{"formula": "hexagonal Co3Mn", "sg": "P-6m2", "case": "(11-20) facet, thickness t = 7.3 Å", "xc": "r²SCAN", "remark": "doubtful", "WF [eV]": 4.17}